Calculated properties

Compound	System	Theory	Remark	Desorption energy, ΔE_des [eV]
otherwise adsorbate-free β2(2×4) InAs(001)	reaction H* → H(g) (desorption of a radical) at a surface In atom at the trench's edge, a neighbouring As bears nothing, 2.96 nm² cell	RPBE//r2SCAN+rVV10	not checked against measurements	1.37